Computed values

r2SCAN+rVV10 run on Ni2SbTe (P-6m2) finished: average volume per atom = 17 Å³/atom